First-principles data

GaRh₂Sc₄ [No. 166], substitutional zinc impurity at the gallium site, 1 in 4
functional: DFT (r2SCAN)
substitution energy: 0.6 eV

As₃Cd₂Ge₂P [No. 5]
functional: hybrid DFT (HSE06)
mean electron effective mass: 0.05 m_e

Al₁₂FeMn [No. 38]
functional: rev-vdW-DF2
density of states within about 0.4 eV of the Fermi level: 0.304 states/eV per atom

BaZn2AlGe [I4mm], neutral Zn vacancy, 25-atom cell, from the pure elements
functional: DFT-PBEsol
formation energy: 1.1 eV

BiMg₂Pd [No. 123], (110) surface plane, 4.6 Å film
functional: r2SCAN+SOC
density of states within about 0.2 eV of the Fermi level: 0.265 states/eV per atom

CTiV [No. 109]
functional: DFT (r2SCAN)
formation energy: -0.6 eV/atom

Se₂TeTi₃ [No. 12]
functional: DFT (LDA)
remark: doubtful: it includes the strain energy of another functional's geometry
energy of mixing from TiTe and TiSe in the P4/nmm structure: 10.84 meV/atom

Hf₂Se₈TaTi [No. 10], substitutional chlorine impurity at the selenium site (site 2 of 4), 1 in 16
functional: r2SCAN+D3(BJ)
remark: doubtful: a reported test of magnetic order or of stability may not show what is said of it
mean distance from the doped site to its 3 nearest neighbours: 2.683 Å

Fe₄Ni₅Pd₄, (100) slab, about 9 Å thick (on the ordered crystal's own axes)
functional: DFT-PBEsol
work function: 4.6 eV

PtRh₂Ru [No. 119], (100) surface plane, 5.7 Å film
functional: DFT-PBEsol
density of states within about 0.2 eV of the Fermi level: 1.431 states/eV per atom

Pt₁₂ScSn₃ [No. 123]
functional: AM05
density of states within about 0.4 eV of the Fermi level: 0.440 states/eV per atom

Co₂Cu₅ [No. 12], (100) surface plane, 4.1 Å film
functional: optPBE-vdW
density of states within about 0.2 eV of the Fermi level: 0.790 states/eV per atom
spin polarisation near the Fermi level: -54.04 %
largest spin moment on one atom: 1.663 μB

Ba₂BiFeO₆ [No. 225], (110) surface plane, 11.7 Å film
functional: DFT (r2SCAN)
remark: not the ground state
density of states within about 0.2 eV of the Fermi level: 0.044 states/eV per atom
largest spin moment on one atom: 2.871 μB

Ag₃S₄Zr [No. 215], neutral silver-on-zirconium antisite, 32-atom cell, from the pure elements
functional: SevenNet-0 (machine-learned potential)
formation energy: 6.8 eV

C2N2H5Cl [Cmc21]
functional: r2SCAN+D3(BJ)
mean electron effective mass: 2.22 m_e

AsCu₄Hf₄P₃Si₂Sn₂ [No. 42]
functional: DFT (r2SCAN)
energy of mixing from Hf2Cu2SnSiAs2 and Hf2Cu2SnSiP2 in the P-4m2 structure: 2.773 meV/atom

GaIn₆N₈Y [No. 111], neutral lithium interstitial, 32-atom cell, from the pure elements
functional: DFT (r2SCAN)
formation energy: 0.0 eV

Cu2CdSnSe2Te2 [Fmm2], As substituting for Te, 1 in 8
functional: DFT (r2SCAN)
lattice constant a: 8.460 Å
lattice constant b: 8.563 Å
lattice constant c: 11.89 Å
mean distance from the doped site to its 4 nearest neighbours: 2.467 Å
change in volume per atom: -1.523 %

Ba3Mg2Zn [P4/mmm], (110) surface, 11.6 Å film
functional: hybrid DFT (HSE06)
work function: 2.4 eV

Ag₈Sc [No. 139]
functional: BLYP
volume: 19 Å³/atom

Pt₂S₃Se₅Ti₂ [No. 6], neutral sulfur monovacancy (site 2 of 3), 24-atom cell
functional: HSE06+D3(BJ)
density of states within about 0.4 eV of the Fermi level: 0.174 states/eV per atom

Ru₆TaTi₅ [No. 71]
functional: DFT-PBEsol
elastic Debye temperature: 471.1 K

Y3Cu [P4/mmm], (110) surface, 7.3 Å film
functional: hybrid DFT (HSE06)
computed band gap: 0.0 eV

Fe₅GaV₄ [No. 123], (110) surface plane, 4.0 Å film
functional: DFT-PBEsol
remark: doubtful
net magnetic moment: 0.2 μB/atom